Computed values

LiBC$_2$O$_4$F$_2$·2H$_2$O (space group No. 14) was studied in r2SCAN+rVV10, where its ΔE$_f$ equals -1.68 eV atom⁻¹.
Within r2SCAN, Zr$_2$Ni$_2$Zn (space group No. 127) is found to have a ΔE$_f$ of -0.44 eV atom⁻¹.
TaNb12In3 (space group Pmmm) was studied in r2SCAN, where its ΔE$_f$ equals -0.07 eV atom⁻¹.
Sc$_4$Rh$_2$Zn (space group No. 166) was studied in r2SCAN, where its ΔE$_f$ equals -0.68 eV atom⁻¹.
TlBaNbSe4 (space group P21/m) was studied in r2SCAN+rVV10, where its ΔE$_f$ equals -1.23 eV atom⁻¹.
Within r2SCAN+U, K$_2$CoCl$_4$F$_2$ (space group No. 12) is found to have a ΔE$_f$ of -1.69 eV atom⁻¹.
Within r2SCAN+rVV10, Cs$_4$Pm$_3$TbSe$_8$ (space group No. 166) is found to have a ΔE$_f$ of -2.04 eV atom⁻¹.
HoCrO$_4$F (space group No. 12) was studied in r2SCAN, where its ΔE$_f$ equals -2.89 eV atom⁻¹.
V$_6$CrFe$_5$ (space group No. 71) was studied in r2SCAN, where its ΔE$_f$ equals -0.07 eV atom⁻¹.
Ni$_{12}$Cu$_2$Si$_7$ (space group No. 174) was studied in r2SCAN, where its ΔE$_f$ equals -0.44 eV atom⁻¹.
Within r2SCAN, Ba$_2$PdGa$_3$Al$_4$ (space group No. 115) is found to have a ΔE$_f$ of -0.48 eV atom⁻¹.
LaSc$_5$Sb$_6$ (space group No. 12) was studied in r2SCAN+rVV10, where its ΔE$_f$ equals -1.16 eV atom⁻¹.